DFT results

Q: What does DFT-PBEsol give for a (11-20) slab of SnInSc4C2 [P-6m2, #187] (6.6 Å thick film) (remark: doubtful)?
A: The density of states within about 0.2 eV of the Fermi level is 0.396 states/eV per atom.

Task: estimate the DFT-r2SCAN result for GaAl3Cu4Te8 [C2, #5].
Answer: volume 27.4 Å³/atom

Q: What does DFT-HSE06 give for the (001) surface of Na3LiWO5 [P-1] (14.1 Å film)?
A: The ionization potential is 5.73 eV.

Q: What does AM05 give for a (10-10) slab of Zn2MgO3 [P-3m1, #164] (10.4 Å thick film)?
A: The ionization potential is 4.79 eV.